{"formula": "pristine Mo(110)", "case": "surface Mo atom (bonded to 10 Mo, and to 2 F of the adsorbate; 0.1 Å above the adsorbate-free surface's top heavy atom) beside reacted ClF3 (split into Cl (on Mo) and 3 × F (on Mo)), surface coverage 0.89 nm⁻²", "xc": "PBEsol ΔSCF on r2SCAN+rVV10 geometries", "remark": "its lab check passed, but had no case like this; other products may be lower", "Fermi-referenced Mo 3d5/2 XPS binding energy calibrated to a single measured peak [eV]": 227.92, "Mo 3d5/2 core-level shift with respect to the substrate line [eV]": 0.03}